Computed values

With r2SCAN meta-GGA, we obtain for Mn2VAl in P4/mmm an interband ε2 averaged over 800–2500 nm of 20. With r2SCAN meta-GGA, we obtain for La2Mo2Si2C in C2/m an interband ε2 averaged over 800–2500 nm of 28. With r2SCAN meta-GGA, we obtain for CaNiSb in I4_1md an interband ε2 averaged over 800–2500 nm of 16. With r2SCAN meta-GGA, we obtain for NiIr2 in Immm an interband ε2 averaged over 800–2500 nm of 94.